First-principles data

GGA-PBEsol run on monoclinic Li3Co2NiO6 in C2/m, +0.8% (001) biaxial strain finished: DOS spin polarization near EF = 38.54 %, maximum spin magnetic moment on a single atom = 0.828 μB, strain energy per atom = 0.743 meV per atom, mean in-plane stress (negative in compression) = 2.174 GPa
GGA-PBE run on cubic AgCuCoSn in F-43m, at 10 GPa (remark: doubtful) finished: DOS spin polarization near EF = -22.81 %, maximum spin magnetic moment on a single atom = 0.411 μB
GGA-PBEsol run on monoclinic HfMoTi2O8 in P2 (remark: doubtful: the average over energy may be far from the value at the Fermi level itself, and can even change the other way) finished: DOS spin polarization near EF = 63.20 %
GGA-PBEsol run on rhombohedral BiMnO3 in R3c, keeping the BiNiO3 lattice (remark: doubtful) finished: DOS spin polarization near EF = -3.61 %